Simulation summary

* PdIrGe [P4/nmm]: GGA-PBEsol (remark: without LO-TO splitting) highest-frequency Γ mode without LO–TO splitting 283 cm^-1
* ordered Mg0.5Zn0.5S0.75Te0.25 [P3m1], external pressure of 4 GPa: HSE (remark: without LO-TO splitting) highest-frequency Γ mode without LO–TO splitting 431 cm^-1
* Mn2Fe2Ni [I4mm], +1% uniaxial strain along [001]: MEAM (force field) (remark: without LO-TO splitting) highest-frequency Γ mode without LO–TO splitting 248 cm^-1
* cubic perovskite CsYbCl3 [Pm-3m]: GGA-PBEsol (remark: without LO-TO splitting) highest-frequency Γ mode without LO–TO splitting 242 cm^-1